DFT results

When the (001) surface of Y3Co (Pnma) (15.4 Å film) is calculated with BEEF-vdW, the electronic density of states near the Fermi level (within about 0.2 eV) is 1.350 states/eV per atom.
We ran hybrid DFT (HSE06) on the (010) surface of Y4AlCl5 (C2/m) (5.6 Å film) and found that its electronic density of states near the Fermi level (within about 0.2 eV) is 0.532 states/eV per atom.
When the BaAg2InSe4(100) surface (I-42m) (7.2 Å slab) is calculated with DFT (r2SCAN), the electronic density of states near the Fermi level (within about 0.2 eV) is 0.807 states/eV per atom.
When the RhZn2Ga(0001) surface (P63/mmc) (7.9 Å slab) is calculated with TM (remark: doubtful), the electronic density of states near the Fermi level (within about 0.2 eV) is 0.447 states/eV per atom.